Calculated properties

diamond cubic silicon (#227), Tl<sub>Si</sub>, charge 0, spin 1/2, about C3v symmetry, nucleus: Si with 4 Si at 2.35 to 2.36 Å, 6.14 Å from the atom with the most spin, mean of 3 alike | DD-PBE0 on HSE06 geometries (remark: probably depends on the cell's size; the isotropic part lacks core polarization) | isotropic ²⁹Si hyperfine parameter A<sub>iso</sub> -2.88 MHz | ²⁹Si anisotropic HFCC A<sub>aniso</sub> (A∥ = A<sub>iso</sub> + 2A_aniso) -3.29 MHz